With transition-state theory on r2SCAN+rVV10, we obtain for RuO4 adsorbed on a full inhibitor layer of butanethiol (bound by BuSH → C4H9S* + ½ H2; 5.6 per nm²), less one molecule per cell, on bare TiN(100) (1.78 nm² cell) (remark: not checked against measurements; its electronic state is in doubt; the adsorbed precursor is ionized, so this holds only at about one per cell; the reference layer relaxed to a lower form; with estimated vibrations) an activation energy of non-dissociative desorption at 250 °C (Arrhenius) of 0.75 eV, a log10 of the prefactor of molecular desorption in s⁻¹ at 250 °C of 15.4, a lg(k_des/s⁻¹), molecular desorption, T = 150 °C of 6.4, a lg(k_des/s⁻¹), molecular desorption, T = 250 °C of 8.2 and a lg(k_des/s⁻¹), molecular desorption, T = 350 °C of 9.3.
With transition-state theory on optB88-vdW//r2SCAN+rVV10, we obtain for bis(ethylcyclopentadienyl)ruthenium adsorbed on a full inhibitor layer of HCOOH (bound by HCOOH + NH2* → CHO2* + NH3; 4.3 per nm²) on amorphous Si3N4 with 4.3×10¹⁴ cm⁻² NH2 and 4.3×10¹⁴ cm⁻² NH (lateral cell area: 1.16 nm²) (remark: not checked against measurements; one patch of a glass that a learned potential made; the slab has a lower form; with estimated vibrations) an activation energy of non-dissociative desorption at 250 °C (Arrhenius) of 1.21 eV, a lg(k_des/s⁻¹), molecular desorption, T = 150 °C of 3.9, a lg(k_des/s⁻¹), molecular desorption, T = 250 °C of 6.6 and a lg(k_des/s⁻¹), molecular desorption, T = 350 °C of 8.5.
Calculations on C6H6 adsorbed on amorphous Al2O3 with 7.2 OH/nm² (lateral cell area: 1.11 nm²) with transition-state theory on rev-vdW-DF2//r2SCAN+rVV10 (remark: not checked against measurements; includes a surface proton's move; one patch of a glass that a learned potential made; the slab has a lower form) yield an activation energy of non-dissociative desorption at 250 °C (Arrhenius) of 0.45 eV, a lg(k_des/s⁻¹), molecular desorption, T = 150 °C of 9.7, a lg(k_des/s⁻¹), molecular desorption, T = 250 °C of 10.8, a lg(k_des/s⁻¹), molecular desorption, T = 350 °C of 11.5 and a lg(k_des/s⁻¹), molecular desorption, T = 450 °C of 11.9.
With transition-state theory on r2SCAN+rVV10, we obtain for TiI4 adsorbed on bare Ru(0001) (1.01 nm² cell) an activation energy of non-dissociative desorption at 250 °C (Arrhenius) of 5.54 eV, a log10 of the prefactor of molecular desorption in s⁻¹ at 250 °C of 18.0, a lg(k_des/s⁻¹), molecular desorption, T = 150 °C of -48.0, a lg(k_des/s⁻¹), molecular desorption, T = 250 °C of -35.4, a lg(k_des/s⁻¹), molecular desorption, T = 350 °C of -26.8 and a lg(k_des/s⁻¹), molecular desorption, T = 450 °C of -20.7.
Calculations on RuO4 adsorbed on a full inhibitor layer of (dimethylamino)dimethyl(octyl)silane (bound by SiMe2(nOct)(NMe2) + H* → SiC10H23* + C2H7N; 0.7 per nm²) on methylated amorphous SiO2 (a model of SiOCH), with 2.8 Si-CH3 and 1.4 OH per nm² (1.45 nm² cell) with transition-state theory on HSE06-D3(BJ)//r2SCAN+rVV10 (remark: not checked against measurements; one patch of a glass that a learned potential made; the slab may have a lower form; with estimated vibrations) yield an activation energy of non-dissociative desorption at 250 °C (Arrhenius) of 0.35 eV, a lg(k_des/s⁻¹), molecular desorption, T = 150 °C of 11.2, a lg(k_des/s⁻¹), molecular desorption, T = 250 °C of 12.1 and a lg(k_des/s⁻¹), molecular desorption, T = 350 °C of 12.6.
Calculations on tetrakis(dimethylamido)zirconium adsorbed on a full inhibitor layer of (dimethylamino)trimethylsilane (bound by SiMe3(NMe2) + H* → SiC3H9* + C2H7N; 3.0 per nm²), less one molecule per cell, on hydroxylated m-ZrO2(-111) with 4.5 × 10¹⁴ bridging OH/cm² (lateral cell area: 1.33 nm²) with transition-state theory on HSE06-D3(BJ)//r2SCAN+rVV10 (remark: not checked against measurements; with estimated vibrations) yield an activation energy of non-dissociative desorption at 250 °C (Arrhenius) of 1.25 eV, a lg(k_des/s⁻¹), molecular desorption, T = 150 °C of 8.3, a lg(k_des/s⁻¹), molecular desorption, T = 250 °C of 11.1 and a lg(k_des/s⁻¹), molecular desorption, T = 350 °C of 13.1.
Calculations on trichloro(cyclopentadienyl)hafnium adsorbed on clean Pt(111) (lateral cell area: 1.07 nm²) with transition-state theory on optB88-vdW//r2SCAN+rVV10 (remark: not checked against measurements; its electronic state is in doubt) yield an activation energy of non-dissociative desorption at 250 °C (Arrhenius) of 1.42 eV, a lg(k_des/s⁻¹), molecular desorption, T = 150 °C of 1.7, a lg(k_des/s⁻¹), molecular desorption, T = 250 °C of 4.9, a lg(k_des/s⁻¹), molecular desorption, T = 350 °C of 7.1 and a lg(k_des/s⁻¹), molecular desorption, T = 450 °C of 8.7.
Calculations on AlCl3 adsorbed on clean Cu(111) (lateral cell area: 0.88 nm²) with transition-state theory on r2SCAN+rVV10 yield an activation energy of non-dissociative desorption at 250 °C (Arrhenius) of 1.51 eV, a log10 of the prefactor of molecular desorption in s⁻¹ at 250 °C of 15.9, a lg(k_des/s⁻¹), molecular desorption, T = 150 °C of -2.1, a lg(k_des/s⁻¹), molecular desorption, T = 250 °C of 1.3, a lg(k_des/s⁻¹), molecular desorption, T = 350 °C of 3.7 and a lg(k_des/s⁻¹), molecular desorption, T = 450 °C of 5.3.